Simulation summary

Q: What does r²SCAN give for substitutional C on the Al site in 2H-AlN (charge -1) (remark: such values missed their lab check, which had only other elements)?
A: The initial-state contribution to the Al 2p XPS binding-energy shift from the pristine crystal, averaged over 2 atoms 2.2 Å from the defect centre is -0.52 eV, the initial-state contribution to the Al 2p XPS binding-energy shift from the pristine crystal, averaged over 2 atoms 2.7 Å from the defect centre is -0.31 eV, the initial-state contribution to the Al 2p XPS binding-energy shift from the pristine crystal, averaged over 2 atoms 3.1 Å from the defect centre is -0.29 eV, the initial-state contribution to the Al 2p XPS binding-energy shift from the pristine crystal, averaged over 2 atoms 3.2 Å from the defect centre is -0.15 eV, the initial-state ΔBE(Al 2p) vs. defect-free crystal (single atom at r = 3.9 Å from defect center) is -0.95 eV and the initial-state contribution to the Al 2p XPS binding-energy shift from the pristine crystal, averaged over 2 atoms 4.0 Å from the defect centre is -1.06 eV.

Task: estimate the r²SCAN result for interstitial H next to interstitial H in alpha-Al2O3 (space group R-3c) (charge +2) (remark: such values missed their lab check, which had only other elements).
Answer: initial-state ΔBE(Al 2p) vs. defect-free crystal (single atom at r = 1.5 Å from defect center) 1.10 eV, initial-state ΔBE(Al 2p) vs. defect-free crystal (single atom at r = 2.6 Å from defect center) 0.95 eV, initial-state ΔBE(Al 2p) vs. defect-free crystal (single atom at r = 3.0 Å from defect center) 0.82 eV, initial-state ΔBE(Al 2p) vs. defect-free crystal (single atom at r = 3.5 Å from defect center) 0.54 eV, initial-state ΔBE(Al 2p) vs. defect-free crystal (single atom at r = 3.6 Å from defect center) 0.55 eV and initial-state ΔBE(Al 2p) vs. defect-free crystal (single atom at r = 5.0 Å from defect center) 0.81 eV